{"formula": "Dy2MgSi2", "sg": "P4/mbm", "xc": "DFT-r2SCAN", "density of Dy d states at the Fermi level [per eV per Dy atom]": 0.47}
{"formula": "DyAuSi", "sg": "P63mc", "xc": "DFT-r2SCAN", "density of Dy d states at the Fermi level [per eV per Dy atom]": 0.76}